Simulation summary

[PET-OMAD-S (machine-learned potential)] VWSi4 (010) surface (Cmmm), 7.8 Å thick film: surface formation energy = 2.46 J/m2
[LDA] Al2PAs (11-20) surface (R3m), 9.9 Å thick film: theoretical band-gap energy = 0.84 eV
[optB88-vdW] ZnO (zinc monoxide), (10-10) thin film, ca. 11 Å thick, outermost zinc exchanged for nickel: maximum spin magnetic moment on a single atom = 1.486 μB
[r²SCAN+rVV10] MnPS3 (manganese thiophosphate) (C2/m), 2D sheet, N = 2 layers (remark: not the ground state): magnetic moment = 1.00 μB per atom